Compound	Symmetry	Theory	Remark	Result
Al3PAs2	I-4m2	mBJ	-	calculated band gap E_g 2.24 eV
CuAgTi2	P4mm	EAM (force field)	doubtful: it relaxed to a cell whose proportions differ from the given one's by over 8%	arithmetic mean of the Voigt and Reuss shear moduli 28.44 GPa; aggregate Young's modulus Y (VRH) 77.71 GPa; single-crystal elastic constant C11 106.3 GPa; single-crystal elastic constant C12 84.71 GPa; single-crystal elastic constant C13 97.29 GPa; single-crystal elastic constant C33 115.3 GPa